HSE06 at r2SCAN's lattice gives a nearest-neighbor H_{i}–Zr_{Si} pair in α-quartz silicon(IV) oxide (charge -1, C1 symmetry, local vibrational mode: the 2nd highest of 4) a harmonic vibrational frequency (72-site supercell, single k-point) of 1420 cm^-1.
HSE06 on r2SCAN geometries predicts that an O atom (bonded to 1 In and 2 Ga; 3.03 Å from the defect) at interstitial H (charge -1; as a hydroxyl; nearest metals Ga at 2.2 Å, Zn at 2.3 Å, Ga at 2.7 Å, Ga at 2.7 Å and In at 3.0 Å) in glassy InGaZnO4 (remark: such values missed their lab check; a learned potential made the glass; metals trap two of the electrons, and in HSE06 such forms are almost never as stable as charge +1) has a C_Q(¹⁷O) of 5.30 MHz.